Relaxed structures from a DFT study of SiH4 adsorbed on Rh(111) precovered with 11.9 F per nm²

They can include metastable forms and reference structures, such as a clean host or a free molecule. Learned potentials proposed many of the starting structures, and made any amorphous part.

A slab (F12H4Rh64Si), relaxed in rev-vdW-DF2 with the first 32 atoms held:
81
Lattice="10.7803 0 0 -5.3901 9.336 0 0 0 27.5" pbc="T T F"
Rh 0 1.556 6
Rh 2.695 1.556 6
Rh 5.39 1.556 6
Rh 8.085 1.556 6
Rh -1.347 3.89 6
Rh 1.347 3.89 6
Rh 4.043 3.89 6
Rh 6.738 3.89 6
Rh -2.695 6.224 6
Rh 0 6.224 6
Rh 2.695 6.224 6
Rh 5.39 6.224 6
Rh -4.043 8.558 6
Rh -1.348 8.558 6
Rh 1.348 8.558 6
Rh 4.043 8.558 6
Rh 1.347 0.778 8.2
Rh 4.043 0.778 8.2
Rh 6.738 0.778 8.2
Rh 9.433 0.778 8.2
Rh 0 3.112 8.2
Rh 2.695 3.112 8.2
Rh 5.39 3.112 8.2
Rh 8.085 3.112 8.2
Rh -1.347 5.446 8.2
Rh 1.347 5.446 8.2
Rh 4.043 5.446 8.2
Rh 6.738 5.446 8.2
Rh -2.695 7.78 8.2
Rh 0 7.78 8.2
Rh 2.695 7.78 8.2
Rh 5.39 7.78 8.2
Rh 6.73 7.008 10.345
Rh 1.342 2.299 10.418
Rh 4.045 2.324 10.421
Rh 6.74 2.335 10.431
Rh 9.429 2.307 10.4
Rh 0.019 4.648 10.37
Rh -2.691 4.687 10.372
Rh 2.684 4.659 10.389
Rh 5.379 4.678 10.387
Rh -1.328 6.987 10.355
Rh 1.349 6.994 10.381
Rh 4.015 6.985 10.365
Rh -2.682 9.313 10.383
Rh 0.006 9.317 10.403
Rh 2.681 9.315 10.423
Rh 5.375 9.303 10.402
Rh 2.721 1.594 12.549
Rh 1.35 3.872 12.521
Rh 4.05 3.933 12.532
Rh 6.748 3.977 12.526
Rh -2.696 6.226 12.494
Rh 2.675 6.188 12.539
Rh 5.379 6.216 12.511
Rh -4.058 8.53 12.492
Rh -1.323 8.543 12.517
Rh -0.059 1.593 12.556
Rh 5.416 1.649 12.618
Rh 8.085 1.664 12.583
Rh -1.359 3.94 12.606
Rh 0.001 6.178 12.602
Rh 4.007 8.532 12.558
Rh 1.316 8.564 12.625
F 1.333 0.824 14.038
F 5.237 7.454 14.141
F -2.763 7.703 14.082
F 3.984 1.349 14.156
F 9.535 1.478 14.239
F 6.733 1.657 14.212
H -1.48 3.626 14.221
H 0.416 6.143 14.204
F -0.018 8.459 14.226
F 2.7 8.656 14.164
F 1.37 3.611 14.423
F 4.142 3.982 14.418
F 6.827 4.478 14.397
F 2.624 6.141 14.441
Si -0.885 5.156 14.727
H -2.02 5.963 15.226
H -0.082 4.592 15.841

A slab (F12H4Rh64Si), relaxed in rev-vdW-DF2 with the first 32 atoms held:
81
Lattice="10.7803 0 0 -5.3901 9.336 0 0 0 27.5" pbc="T T F"
Rh 0 1.556 6
Rh 2.695 1.556 6
Rh 5.39 1.556 6
Rh 8.085 1.556 6
Rh -1.347 3.89 6
Rh 1.347 3.89 6
Rh 4.043 3.89 6
Rh 6.738 3.89 6
Rh -2.695 6.224 6
Rh 0 6.224 6
Rh 2.695 6.224 6
Rh 5.39 6.224 6
Rh -4.043 8.558 6
Rh -1.348 8.558 6
Rh 1.348 8.558 6
Rh 4.043 8.558 6
Rh 1.347 0.778 8.2
Rh 4.043 0.778 8.2
Rh 6.738 0.778 8.2
Rh 9.433 0.778 8.2
Rh 0 3.112 8.2
Rh 2.695 3.112 8.2
Rh 5.39 3.112 8.2
Rh 8.085 3.112 8.2
Rh -1.347 5.446 8.2
Rh 1.347 5.446 8.2
Rh 4.043 5.446 8.2
Rh 6.738 5.446 8.2
Rh -2.695 7.78 8.2
Rh 0 7.78 8.2
Rh 2.695 7.78 8.2
Rh 5.39 7.78 8.2
Rh 2.692 4.671 10.341
Rh 5.406 0.003 10.402
Rh 8.069 0.004 10.381
Rh 10.748 0.001 10.377
Rh -1.351 2.347 10.391
Rh 1.347 2.343 10.403
Rh 4.043 2.353 10.399
Rh 6.73 2.353 10.39
Rh 0.002 4.671 10.416
Rh 5.381 4.676 10.422
Rh 8.088 4.655 10.405
Rh -1.332 6.999 10.399
Rh 1.36 6.998 10.365
Rh 4.029 6.995 10.366
Rh 6.728 6.977 10.375
Rh -2.697 9.334 10.415
Rh -0.015 1.548 12.529
Rh 5.405 1.57 12.529
Rh 1.319 3.864 12.532
Rh 4.065 3.879 12.536
Rh -2.682 6.219 12.528
Rh -0.035 6.221 12.526
Rh 2.695 6.23 12.506
Rh -4.071 8.553 12.495
Rh 1.387 8.605 12.549
Rh 4.019 8.601 12.505
Rh 2.668 1.49 12.563
Rh 8.079 1.577 12.565
Rh -1.353 3.874 12.565
Rh 6.742 3.891 12.554
Rh 5.444 6.243 12.552
Rh -1.39 8.575 12.556
F 2.688 3.03 14.065
F 1.257 5.428 14.074
F 4.081 5.446 14.072
F 5.746 7.707 14.137
F -0.023 7.856 14.072
F 2.994 0.151 14.186
F 2.84 8.261 14.198
H 8.081 1.699 14.268
F 0.168 1.438 14.429
F 5.311 1.569 14.438
F 6.585 4.029 14.445
F -2.58 6.404 14.416
F -1.228 3.915 14.465
Si 7.963 1.344 15.829
H 6.878 0.351 15.977
H 9.316 0.834 16.142
H 7.66 2.698 16.347

A slab (F12H4Rh64Si), relaxed in rev-vdW-DF2 with the first 32 atoms held:
81
Lattice="10.7803 0 0 -5.3901 9.336 0 0 0 27.5" pbc="T T F"
Rh 0 1.556 6
Rh 2.695 1.556 6
Rh 5.39 1.556 6
Rh 8.085 1.556 6
Rh -1.347 3.89 6
Rh 1.347 3.89 6
Rh 4.043 3.89 6
Rh 6.738 3.89 6
Rh -2.695 6.224 6
Rh 0 6.224 6
Rh 2.695 6.224 6
Rh 5.39 6.224 6
Rh -4.043 8.558 6
Rh -1.348 8.558 6
Rh 1.348 8.558 6
Rh 4.043 8.558 6
Rh 1.347 0.778 8.2
Rh 4.043 0.778 8.2
Rh 6.738 0.778 8.2
Rh 9.433 0.778 8.2
Rh 0 3.112 8.2
Rh 2.695 3.112 8.2
Rh 5.39 3.112 8.2
Rh 8.085 3.112 8.2
Rh -1.347 5.446 8.2
Rh 1.347 5.446 8.2
Rh 4.043 5.446 8.2
Rh 6.738 5.446 8.2
Rh -2.695 7.78 8.2
Rh 0 7.78 8.2
Rh 2.695 7.78 8.2
Rh 5.39 7.78 8.2
Rh 1.343 2.335 10.345
Rh 0.033 0.016 10.407
Rh 5.404 0.001 10.387
Rh 8.121 0.017 10.419
Rh 4.038 2.326 10.389
Rh 6.745 2.346 10.42
Rh -1.341 2.371 10.379
Rh -2.688 4.697 10.395
Rh -0.002 4.703 10.353
Rh 2.677 4.669 10.375
Rh 5.388 4.672 10.43
Rh -4.022 7.014 10.43
Rh -1.347 7.02 10.38
Rh 1.353 7.033 10.369
Rh 4.07 7.014 10.403
Rh -2.67 9.332 10.366
Rh 5.349 1.55 12.53
Rh 0.024 1.583 12.491
Rh 2.705 1.562 12.51
Rh -1.356 3.939 12.511
Rh 1.342 3.897 12.49
Rh 3.958 3.864 12.532
Rh -1.302 8.568 12.535
Rh 1.362 8.573 12.516
Rh 8.047 1.56 12.553
Rh 6.651 3.862 12.614
Rh -2.691 6.211 12.616
Rh 2.657 6.199 12.609
Rh 5.301 6.165 12.589
Rh 0.038 6.254 12.61
Rh 4.047 8.489 12.552
Rh -4.005 8.56 12.569
F 9.41 0.749 14.038
F 1.72 0.796 14.142
F 0.15 3.088 14.089
F 7.617 2.766 14.159
F 6.002 5.01 14.21
F -1.917 5.077 14.219
H 2.981 6.281 14.225
H -0.154 6.638 14.207
F -3.447 7.347 14.164
F 4.747 7.52 14.236
F 5.25 1.613 14.416
F 3.515 3.716 14.411
F -1.245 8.559 14.437
F 1.573 8.742 14.418
Si 1.361 6.013 14.729
H 1.243 4.627 15.234
H 1.439 6.995 15.839

A slab (F12H4Rh64Si), relaxed in rev-vdW-DF2 with the first 32 atoms held:
81
Lattice="10.7803 0 0 -5.3901 9.336 0 0 0 27.5" pbc="T T F"
Rh 0 1.556 6
Rh 2.695 1.556 6
Rh 5.39 1.556 6
Rh 8.085 1.556 6
Rh -1.347 3.89 6
Rh 1.347 3.89 6
Rh 4.043 3.89 6
Rh 6.738 3.89 6
Rh -2.695 6.224 6
Rh 0 6.224 6
Rh 2.695 6.224 6
Rh 5.39 6.224 6
Rh -4.043 8.558 6
Rh -1.348 8.558 6
Rh 1.348 8.558 6
Rh 4.043 8.558 6
Rh 1.347 0.778 8.2
Rh 4.043 0.778 8.2
Rh 6.738 0.778 8.2
Rh 9.433 0.778 8.2
Rh 0 3.112 8.2
Rh 2.695 3.112 8.2
Rh 5.39 3.112 8.2
Rh 8.085 3.112 8.2
Rh -1.347 5.446 8.2
Rh 1.347 5.446 8.2
Rh 4.043 5.446 8.2
Rh 6.738 5.446 8.2
Rh -2.695 7.78 8.2
Rh 0 7.78 8.2
Rh 2.695 7.78 8.2
Rh 5.39 7.78 8.2
Rh 2.692 4.671 10.34
Rh 5.406 0.003 10.401
Rh 8.068 0.004 10.381
Rh 10.748 0.001 10.377
Rh -1.352 2.346 10.391
Rh 1.346 2.342 10.404
Rh 4.042 2.353 10.399
Rh 6.729 2.353 10.39
Rh 0.002 4.671 10.416
Rh 5.38 4.676 10.421
Rh 8.088 4.655 10.405
Rh -1.333 6.999 10.399
Rh 1.359 6.998 10.365
Rh 4.029 6.995 10.367
Rh 6.727 6.977 10.375
Rh -2.698 9.334 10.415
Rh -0.017 1.548 12.529
Rh 5.403 1.57 12.528
Rh 1.318 3.864 12.532
Rh 4.064 3.879 12.535
Rh -2.683 6.22 12.528
Rh -0.037 6.221 12.525
Rh 2.693 6.23 12.505
Rh -4.072 8.552 12.495
Rh 1.387 8.606 12.55
Rh 4.017 8.601 12.504
Rh 2.666 1.49 12.562
Rh 8.078 1.578 12.566
Rh -1.355 3.874 12.565
Rh 6.74 3.891 12.554
Rh 5.443 6.243 12.553
Rh -1.39 8.576 12.555
F 2.684 3.031 14.065
F 1.255 5.429 14.073
F 4.078 5.447 14.072
F 5.747 7.705 14.137
F -0.024 7.858 14.072
F 2.992 0.153 14.185
F 2.839 8.267 14.199
H 8.072 1.706 14.268
F 0.167 1.435 14.429
F 5.309 1.571 14.437
F 6.583 4.033 14.445
F -2.578 6.405 14.416
F -1.228 3.914 14.465
Si 7.958 1.35 15.829
H 6.876 0.355 15.979
H 9.313 0.843 16.14
H 7.653 2.703 16.348

A slab (F12H4Rh64Si), relaxed in rev-vdW-DF2 with the first 32 atoms held:
81
Lattice="10.7803 0 0 -5.3901 9.336 0 0 0 27.5" pbc="T T F"
Rh 0 1.556 6
Rh 2.695 1.556 6
Rh 5.39 1.556 6
Rh 8.085 1.556 6
Rh -1.347 3.89 6
Rh 1.347 3.89 6
Rh 4.043 3.89 6
Rh 6.738 3.89 6
Rh -2.695 6.224 6
Rh 0 6.224 6
Rh 2.695 6.224 6
Rh 5.39 6.224 6
Rh -4.043 8.558 6
Rh -1.348 8.558 6
Rh 1.348 8.558 6
Rh 4.043 8.558 6
Rh 1.347 0.778 8.2
Rh 4.043 0.778 8.2
Rh 6.738 0.778 8.2
Rh 9.433 0.778 8.2
Rh 0 3.112 8.2
Rh 2.695 3.112 8.2
Rh 5.39 3.112 8.2
Rh 8.085 3.112 8.2
Rh -1.347 5.446 8.2
Rh 1.347 5.446 8.2
Rh 4.043 5.446 8.2
Rh 6.738 5.446 8.2
Rh -2.695 7.78 8.2
Rh 0 7.78 8.2
Rh 2.695 7.78 8.2
Rh 5.39 7.78 8.2
Rh 1.363 2.344 10.346
Rh 4.054 2.365 10.348
Rh 0.026 0.023 10.409
Rh 2.708 0.036 10.367
Rh 8.118 0.007 10.417
Rh 6.761 2.348 10.428
Rh -1.32 2.362 10.417
Rh -2.654 4.694 10.41
Rh 0.035 4.684 10.391
Rh 2.712 4.688 10.371
Rh 5.419 4.703 10.415
Rh -4.005 7.029 10.41
Rh -1.339 7.033 10.384
Rh 1.368 7.016 10.368
Rh 4.078 7.027 10.407
Rh 0.006 9.33 10.355
Rh 2.683 1.605 12.504
Rh 5.362 1.554 12.494
Rh 1.369 3.879 12.505
Rh 4.055 3.908 12.516
Rh -2.654 6.208 12.53
Rh -4.035 8.573 12.545
Rh -1.308 8.582 12.516
Rh 1.318 8.552 12.51
Rh 8.009 1.515 12.59
Rh -0.022 1.554 12.562
Rh 6.691 3.831 12.58
Rh -1.357 3.899 12.599
Rh 0.037 6.24 12.614
Rh 2.663 6.19 12.645
Rh 5.322 6.242 12.573
Rh 3.979 8.506 12.58
F 4.265 0.833 14.113
F 2.014 2.743 14.146
F 6.41 5.3 14.083
F -2.685 7.751 14.091
F 0.857 0.405 14.151
F 8.906 0.457 14.158
F 7.224 2.626 14.211
F -0.602 2.807 14.171
F -1.871 5.05 14.237
H -0.209 6.666 14.179
F 4.857 7.427 14.231
H 2.977 6.196 14.259
F 4.231 3.904 14.424
F 1.156 8.704 14.43
Si 1.309 5.959 14.702
H 1.124 4.573 15.197
H 1.413 6.918 15.832

A slab (F12H4Rh64Si), relaxed in rev-vdW-DF2 with the first 32 atoms held:
81
Lattice="10.7803 0 0 -5.3901 9.336 0 0 0 27.5" pbc="T T F"
Rh 0 1.556 6
Rh 2.695 1.556 6
Rh 5.39 1.556 6
Rh 8.085 1.556 6
Rh -1.347 3.89 6
Rh 1.347 3.89 6
Rh 4.043 3.89 6
Rh 6.738 3.89 6
Rh -2.695 6.224 6
Rh 0 6.224 6
Rh 2.695 6.224 6
Rh 5.39 6.224 6
Rh -4.043 8.558 6
Rh -1.348 8.558 6
Rh 1.348 8.558 6
Rh 4.043 8.558 6
Rh 1.347 0.778 8.2
Rh 4.043 0.778 8.2
Rh 6.738 0.778 8.2
Rh 9.433 0.778 8.2
Rh 0 3.112 8.2
Rh 2.695 3.112 8.2
Rh 5.39 3.112 8.2
Rh 8.085 3.112 8.2
Rh -1.347 5.446 8.2
Rh 1.347 5.446 8.2
Rh 4.043 5.446 8.2
Rh 6.738 5.446 8.2
Rh -2.695 7.78 8.2
Rh 0 7.78 8.2
Rh 2.695 7.78 8.2
Rh 5.39 7.78 8.2
Rh -1.345 2.33 10.348
Rh 4.046 2.33 10.348
Rh 2.695 0.001 10.431
Rh 8.085 0.001 10.431
Rh 1.346 2.346 10.375
Rh 6.736 2.346 10.374
Rh -0.015 4.676 10.405
Rh 2.682 4.675 10.363
Rh 5.374 4.677 10.403
Rh 8.073 4.674 10.363
Rh -1.339 7 10.395
Rh 1.342 7.008 10.389
Rh 4.051 7 10.396
Rh 6.732 7.008 10.388
Rh 0.007 9.32 10.406
Rh 5.396 9.32 10.405
Rh 0.012 1.562 12.516
Rh 2.702 1.594 12.516
Rh 5.402 1.563 12.517
Rh 8.092 1.594 12.514
Rh -1.364 3.873 12.512
Rh 1.302 3.899 12.527
Rh 4.027 3.874 12.51
Rh 6.692 3.899 12.524
Rh -2.688 6.21 12.504
Rh 2.703 6.209 12.508
Rh -0.023 6.153 12.581
Rh 5.368 6.152 12.58
Rh -4.009 8.605 12.576
Rh -1.376 8.593 12.563
Rh 1.382 8.605 12.577
Rh 4.014 8.593 12.563
F 5.406 7.785 14.05
F 2.925 2.988 14.111
F 8.328 2.967 14.113
F 0.013 7.784 14.051
F 0.417 4.825 14.198
F 5.805 4.829 14.198
F -2.68 8.962 14.196
F 2.71 8.951 14.198
F 0.062 1.552 14.42
F 5.448 1.558 14.421
F 2.834 6.149 14.4
F -2.568 6.172 14.401
H -1.198 4.366 16.309
H 7.173 3.998 16.484
Si -2.422 4.646 17.116
H -2.642 6.117 17.204
H -2.232 4.088 18.486
